With ωB97M-V/SMD//B3LYP-D4 with no outer waters, we obtain for the aqueous species TaO(C<sub>6</sub>H<sub>5</sub>O<sub>3</sub>)(OH)<sub>3</sub>⁻ (distorted octahedral, singlet, ligand bound by 1 carbonyl O and 1 phenolic O; ligand, in any protonation state: maltolate) a Wiberg bond order from Ta to the ligand's phenolic O of 0.51, a Wiberg bond order from Ta to the ligand's carbonyl O of 0.24, a Wiberg bond order from Ta to oxo of 1.61, a lowest Wiberg bond order from Ta to hydroxide of 0.70 and a highest Wiberg bond order from Ta to hydroxide of 0.74.